DFT results

DFT-HSE06 predicts that the V(In)–W(In) complex in InGaZnO4 (P2/m) (Ga and Zn ordered in rows, charge +1, spin 1/2, on the In site with 6 O at a mean 2.19 Å and the In site with 6 O at a mean 2.19 Å, about C1 symmetry, nucleus: In with 6 O at 2.13 to 2.24 Å, 5.06 Å from the atom with the most spin) (remark: the isotropic part lacks core polarization) has an A_iso(¹¹⁵In) of -4.89 MHz and an axial hyperfine parameter b for indium-115 (with A∥ = a + 2b) of 0.25 MHz. PBEsol on HSE06 geometries gives the point defect Mg(In) in c-In2O3 (charge +1, spin 1, on the In site with 6 O at a mean 2.19 Å, about C1 symmetry, nucleus: In with 6 O at 2.12 to 2.32 Å, 4.28 Å from the atom with the most spin) (remark: a lower, rearranged state exists; the isotropic part lacks core polarization) an A_iso(¹¹⁵In) of -58.7 MHz and an axial hyperfine parameter b for indium-115 (with A∥ = a + 2b) of 2.34 MHz.